Computed values

According to DFT-r2SCAN, Mg2GeSnO6 [Cc] (+0.5% biaxial strain in the (100) plane) has a V/N of 12.8 Å³/atom. At the DFT-PBEsol level, GaIn2LuO6 [R3] shows a calculated band gap E_g of 1.81 eV. According to DFT (LDA), a nanosheet of Sb2STe2 (remark: doubtful) has an EA of 4.21 eV. According to PW91, Hg2Na2CSe [P-6m2] (remark: doubtful: it relaxed to a cell whose proportions differ from the given one's by over 8%) has a V/N of 24.2 Å³/atom. According to PBE+D3(BJ), CuC5N3H4S [P21] (+1% biaxial strain in the (001) plane) has a first-shell Cu bond distance (max.) of 1.992 Å and an ε_zz (z normal to the (001) plane) of -1.030 %. At the DFT-PBEsol level, Cr3Nb2Zr3N8 [Pm] shows a V/N of 10.2 Å³/atom. At the GFN1-xTB (tight binding) level, ordered WS1.25Se0.75 [Pm] (ordered, space group Pm, 25% unlike pairs) shows a relative energy vs. the Pm ordering with 45% heteroatomic pairs of 11.25 meV/atom. According to DFT-PBE, Sn4Ge3C [P-43m] (remark: doubtful: it includes the strain energy of another functional's geometry) has a formation energy of 0.39 eV per atom.